Calculated properties

optB86b-vdW run on ScSI (space group R-3m) finished: effective mass of electrons = 2.14 m₀
LAK run on VZr2S3Se3 (space group P3m1) (remark: doubtful: it includes the strain energy of another functional's geometry) finished: heat of formation = -1.35 eV atom⁻¹
MACE-MPA-0 (machine-learned potential) run on LiMn2GaO4 (space group I-42m) (remark: not the ground state) finished: VRH shear modulus G = 36.23 GPa, Young's modulus (Voigt–Reuss–Hill average) = 96.35 GPa, elastic modulus C11 = 119.6 GPa, elastic modulus C12 = 73.54 GPa, elastic modulus C13 = 85.41 GPa, elastic modulus C33 = 123.3 GPa
GGA-PBEsol run on Hf3ZrSn2 (space group P-4m2) finished: min. optical phonon freq. at Γ (imag. as negative) = 60.90 cm⁻¹